DFT results

- Co/Si-terminated CoSi<sub>2</sub>(110) with adsorbed CoCl<sub>2</sub>: RPBE//rev-vdW-DF2 (remark: the same calculation in rev-vdW-DF2 missed its lab check on binding energies) harmonic free energy of adsorption at 10 Pa (200 °C) -0.89 eV, harmonic free energy of adsorption at 10 Pa (300 °C) -0.61 eV, harmonic free energy of adsorption at 10 Pa (400 °C) -0.34 eV
- Zn(Me-amd)(C2H5) adsorbed on Ir(111), Me-amd: N,N'-dimethylacetamidinate: rev-vdW-DF2 (remark: this method missed its lab check on binding energies) harmonic free energy of adsorption at 10 Pa (200 °C) -1.32 eV, harmonic free energy of adsorption at 10 Pa (300 °C) -0.96 eV, harmonic free energy of adsorption at 10 Pa (400 °C) -0.60 eV
- H<sub>2</sub>O/t-MoSi<sub>2</sub>(112) (Si-terminated): rev-vdW-DF2 (remark: this method missed its lab check on binding energies) harmonic free energy of adsorption at 10 Pa (200 °C) 0.64 eV, harmonic free energy of adsorption at 10 Pa (300 °C) 0.85 eV, harmonic free energy of adsorption at 10 Pa (400 °C) 1.06 eV
- ring-closed CH<sub>2</sub>CH<sub>2</sub>CH<sub>2</sub>CH<sub>2</sub>CH<sub>2</sub> adsorbed on the aluminum-terminated (100) face of RuAl: r2SCAN+rVV10//rev-vdW-DF2 (remark: the same calculation in rev-vdW-DF2 missed its lab check on binding energies) harmonic free energy of adsorption at 10 Pa (200 °C) 0.72 eV, harmonic free energy of adsorption at 10 Pa (300 °C) 0.94 eV, harmonic free energy of adsorption at 10 Pa (400 °C) 1.17 eV
- CH<sub>3</sub>NCH<sub>2</sub> on the Al-terminated (001) surface of θ-phase CuAl<sub>2</sub>: r2SCAN+rVV10//rev-vdW-DF2 (remark: the same calculation in rev-vdW-DF2 missed its lab check on binding energies) harmonic free energy of adsorption at 10 Pa (200 °C) -1.29 eV, harmonic free energy of adsorption at 10 Pa (300 °C) -1.01 eV, harmonic free energy of adsorption at 10 Pa (400 °C) -0.74 eV
- Al/Rh-terminated RhAl(110) with adsorbed AlHF<sub>2</sub>: r2SCAN+rVV10//rev-vdW-DF2 (remark: the same calculation in rev-vdW-DF2 missed its lab check on binding energies) harmonic free energy of adsorption at 10 Pa (200 °C) -1.75 eV, harmonic free energy of adsorption at 10 Pa (300 °C) -1.50 eV, harmonic free energy of adsorption at 10 Pa (400 °C) -1.24 eV
- adsorbed H<sub>2</sub>O on Mo(111): rev-vdW-DF2 (remark: this method missed its lab check on binding energies) harmonic free energy of adsorption at 10 Pa (200 °C) 0.29 eV, harmonic free energy of adsorption at 10 Pa (300 °C) 0.50 eV, harmonic free energy of adsorption at 10 Pa (400 °C) 0.71 eV
- Al(CH<sub>3</sub>)<sub>2</sub>F* on γ-TiAl(110) with Al termination: optB88-vdW//rev-vdW-DF2 (remark: the same calculation in rev-vdW-DF2 missed its lab check on binding energies) harmonic free energy of adsorption at 10 Pa (200 °C) 0.00 eV, harmonic free energy of adsorption at 10 Pa (300 °C) 0.29 eV, harmonic free energy of adsorption at 10 Pa (400 °C) 0.57 eV
- MoCl4 adsorbed on Si-terminated Mo3Si(110): RPBE//rev-vdW-DF2 (remark: the same calculation in rev-vdW-DF2 missed its lab check on binding energies) harmonic free energy of adsorption at 10 Pa (200 °C) 0.03 eV, harmonic free energy of adsorption at 10 Pa (300 °C) 0.33 eV, harmonic free energy of adsorption at 10 Pa (400 °C) 0.62 eV
- SiFI₃ on the Si/Ti-terminated (0001) surface of Ti₅Si₃: rev-vdW-DF2 (remark: this method missed its lab check on binding energies; some starts fell apart, so it may be short-lived) harmonic free energy of adsorption at 10 Pa (200 °C) -0.71 eV, harmonic free energy of adsorption at 10 Pa (300 °C) -0.46 eV, harmonic free energy of adsorption at 10 Pa (400 °C) -0.22 eV
- Co/Si-terminated CoSi(100) with adsorbed SiH<sub>4</sub>: RPBE//rev-vdW-DF2 (remark: the same calculation in rev-vdW-DF2 missed its lab check on binding energies) harmonic free energy of adsorption at 10 Pa (200 °C) 0.61 eV, harmonic free energy of adsorption at 10 Pa (300 °C) 0.85 eV, harmonic free energy of adsorption at 10 Pa (400 °C) 1.08 eV
- Al/Ni-terminated NiAl(110) with adsorbed CH<sub>3</sub>CH(CH<sub>3</sub>)NH<sub>2</sub>: r2SCAN+rVV10//rev-vdW-DF2 (remark: the same calculation in rev-vdW-DF2 missed its lab check on binding energies) harmonic free energy of adsorption at 10 Pa (200 °C) 0.04 eV, harmonic free energy of adsorption at 10 Pa (300 °C) 0.29 eV, harmonic free energy of adsorption at 10 Pa (400 °C) 0.54 eV
- BH<sub>2</sub>OC(CF<sub>3</sub>)(CHC(CF<sub>3</sub>)(O)) adsorbate on Rh(211): optB88-vdW//rev-vdW-DF2 (remark: the same calculation in rev-vdW-DF2 missed its lab check on binding energies) harmonic free energy of adsorption at 10 Pa (200 °C) -1.52 eV, harmonic free energy of adsorption at 10 Pa (300 °C) -1.22 eV, harmonic free energy of adsorption at 10 Pa (400 °C) -0.92 eV
- HCN/NiSi<sub>2</sub>(111) (Si-terminated): rev-vdW-DF2 (remark: this method missed its lab check on binding energies) harmonic free energy of adsorption at 10 Pa (200 °C) 0.40 eV, harmonic free energy of adsorption at 10 Pa (300 °C) 0.66 eV, harmonic free energy of adsorption at 10 Pa (400 °C) 0.91 eV
- Ni/Si-terminated NiSi(111) with adsorbed SiO: optB88-vdW//rev-vdW-DF2 (remark: the same calculation in rev-vdW-DF2 missed its lab check on binding energies) harmonic free energy of adsorption at 10 Pa (200 °C) -1.63 eV, harmonic free energy of adsorption at 10 Pa (300 °C) -1.37 eV, harmonic free energy of adsorption at 10 Pa (400 °C) -1.11 eV
- HCl adsorbed on Si-terminated ZrSi2(021) (axes c < a < b): optB88-vdW//rev-vdW-DF2 (remark: the same calculation in rev-vdW-DF2 missed its lab check on binding energies; some starts fell apart, so it may be short-lived) harmonic free energy of adsorption at 10 Pa (200 °C) 0.78 eV, harmonic free energy of adsorption at 10 Pa (300 °C) 0.99 eV, harmonic free energy of adsorption at 10 Pa (400 °C) 1.19 eV